DFT results

crystal, symmetry, system, method, result
RuRh2Al3, P4/mmm, on the lattice of RuCo2Al3, AM05, electronic density of states near the Fermi level (within about 0.2 eV) 0.239 states/eV per atom
In3GaSe2S2, Cm, -, HLE16, computed Eg 1.83 eV